Simulation summary

Crystal; Space group; Method; Result
TiW7; P4/mmm; r²SCAN; "elongation of the equilibrium crystal shape 1.01; equilibrium crystal shape (ECS) flatness 1; Wulff-averaged surface energy 3.53 J/m^2; ΔEf (5 nm particle) 0.371 eV per atom; Wulff crystal sphericity 0.96"
InSbTe₂; R3m, no. 160; r²SCAN+rVV10; "elongation of the equilibrium crystal shape 1; equilibrium crystal shape (ECS) flatness 1.249; area fraction of the dominant facet family in the Wulff shape 30 %; Wulff-averaged surface energy 0.33 J/m^2; ΔEf (5 nm particle) -0.070 eV per atom; Wulff crystal sphericity 0.95"